The reaction [C5H13O2Si]* + Ru(tmm)(CO)3 → [C5H13O2Si]Ru(tmm)(CO)2* + CO (Ru(tmm)(CO)3 = tricarbonyl(trimethylenemethane)ruthenium) at a full inhibitor layer of trimethoxy(propyl)silane (bound by Si(nPr)(OMe)3 + H* → SiC5H13O2* + CH4O; 2.0 per nm²), less one molecule per cell, on non-crystalline TiO2 with 4.1 surface OH groups per square nanometer (surface cell area 1.46 nm²) was studied in r²SCAN+rVV10 (remark: one patch of a glass that a learned potential made), where its Ru–O distance of the forming or breaking bond in the activated complex equals 2.74 Å and its Ru–C distance of the forming or breaking bond in the activated complex equals 2.76 Å.